{"compound": "Co (0001)/1L-antimonene contact", "method": "r2SCAN+rVV10 with HSE06 band edges", "remark": "this method failed a lab check: a barrier's change between two contacts, against spectra", "Schottky barrier to the conduction band [eV]": 0.778, "Schottky barrier to the valence band [eV]": 0.692}
{"compound": "Pt (111) contact on AlTaO₄ (010)", "method": "r2SCAN+rVV10 with HSE06 band edges", "remark": "this method failed a lab check: a barrier's change between two metals on one substrate", "Schottky barrier to the conduction band [eV]": 1.84, "Schottky barrier to the valence band [eV]": 3.14}
{"compound": "Ni₃Sn₄ (001) contact on Sc₄C₃ (110)", "method": "r2SCAN+rVV10 with HSE06 band edges", "remark": "this method failed a lab check: a barrier's change between two metals on one substrate", "Schottky barrier to the conduction band [eV]": 1.07, "Schottky barrier to the valence band [eV]": -0.0962}
{"compound": "TiRu (110) contact on GaP (110)", "method": "r2SCAN+rVV10 with HSE06 band edges", "remark": "this method failed a lab check: a barrier's change between two metals on one substrate", "Schottky barrier to the conduction band [eV]": 1.03, "Schottky barrier to the valence band [eV]": 1.18}
{"compound": "Fm-3m TiC(100) on F-43m ZnSe(110)", "method": "r2SCAN+rVV10 with HSE06 band edges", "remark": "this method failed a lab check: a barrier's change between two metals on one substrate", "Schottky barrier to the conduction band [eV]": 1.16, "Schottky barrier to the valence band [eV]": 1.19}
{"compound": "hexagonal YSi₂ (112̄0) contact on TlInSe₂ (100)", "method": "r2SCAN+rVV10 with HSE06 band edges", "remark": "this method failed a lab check: a barrier's change between two metals on one substrate", "Schottky barrier to the conduction band [eV]": -0.179, "Schottky barrier to the valence band [eV]": 1.13}
{"compound": "HfN (100) contact on tetragonal BaTiO₃ (100)", "method": "r2SCAN+rVV10 with HSE06 band edges", "remark": "this method failed a lab check: a barrier's change between two metals on one substrate", "Schottky barrier to the conduction band [eV]": -0.00657, "Schottky barrier to the valence band [eV]": 3.29}
{"compound": "Cu₃Al (100) contact on InSe (0001) (P6₃/mmc)", "method": "r2SCAN+rVV10 with HSE06 band edges", "remark": "this method failed a lab check: a barrier's change between two metals on one substrate", "Schottky barrier to the conduction band [eV]": -0.148, "Schottky barrier to the valence band [eV]": 1.27}